CsKNa2SeTe (P4mm) was studied in DFT-r2SCAN, where its calculated VBM–CBM gap equals 2.56 eV.
the LaInO₃(010) surface (P2₁/m) (4.1 Å film) was studied in DFT-HSE06, where its electron affinity χ equals 2.18 eV.
V_Te× (site 3 of 4) in Hf₃SSeTe₄ (P3m1) (36-atom cell) was studied in r2SCAN+rVV10, where its D(E) averaged from about 0.4 eV below to about 0.4 eV above EF equals 0.263 states/eV per atom.
Within DFT (LDA), Al₄NP₃ (Amm2) is found to have a calculated HOMO-LUMO gap of 0.000 eV.
Within DFT-HSE06, a neutral O interstitial in ScTeS (Cmcm) (36-atom cell) is found to have a D(E) averaged from about 0.4 eV below to about 0.4 eV above EF of 0.116 states/eV per atom.
Ti4Cu5Ag (Cmmm) was studied in DFT-r2SCAN, where its D(E) averaged from about 0.4 eV below to about 0.4 eV above EF equals 0.634 states/eV per atom, its spin polarization P close to the Fermi level equals 1.76 % and its maximum local spin moment equals 0.567 μ_B.
Within TPSSh, Li_Na in ordered K₀.₅Na₀.₅TaO₃ (Fm-3m) (1 in 4) is found to have a calculated widest DOS gap near the Fermi level EF of 3.095 eV and a calculated HOMO-LUMO gap of 3.095 eV.
Within HSE06+D3(BJ), Ag_Sb in tetradymite-type Sb₂SeTe₂ (1 in 14) (remark: doubtful: it includes the strain energy of another functional's geometry) is found to have an energy of substitution of 0.64 eV.
Within DFT (LDA), TaCoSi (Pnma) is found to have a D(E) averaged from about 0.4 eV below to about 0.4 eV above EF of 0.472 states/eV per atom.
The (110) surface of Zn2CdS3 (Cmc21) (11.7 Å film) was studied in DFT-PBEsol, where its E_vac − E_VBM equals 6.04 eV.
Within DFT-HSE06, the (110) surface of Tl2TiCl2Br4 (C2/m) (11.5 Å film) is found to have a γ_surf of 0.03 J m-2.
Within DFT-HSE06, the (110) surface of Sc3Zn2Ga (P4/mmm) (4.7 Å film) is found to have a calculated VBM–CBM gap of 0.00 eV.
Within r2SCAN+SOC, the TiMo₂SiC₄(11-20) surface (P3m1) (8.3 Å film) is found to have an E_vac − E_VBM of 4.23 eV.
Pb_Sn in Pd₂Sn (Pnma) (1 in 8) was studied in r2SCAN+SOC (remark: doubtful: it includes the strain energy of another functional's geometry), where its energy of substitution equals 0.89 eV.
Within DFT-r2SCAN, B_Si in BeAg₂SiS₄ (I-4) (1 in 5) is found to have a unit cell dimension a of 5.596 Å, a lattice parameter c of 9.552 Å, a mean dopant–neighbour distance over the 4 closest atoms of 1.945 Å and a ΔV_atom/V_atom of -2.164 %.
Within DD-RSH-CAM, P_S (site 1 of 3) in BeLa₃AlS₇ (P6₃) (1 in 28) is found to have a calculated widest DOS gap near the Fermi level EF of 1.678 eV, a calculated HOMO-LUMO gap of 1.122 eV, a total spin moment per cell of 1 μ_B and a maximum local spin moment of 0.318 μ_B.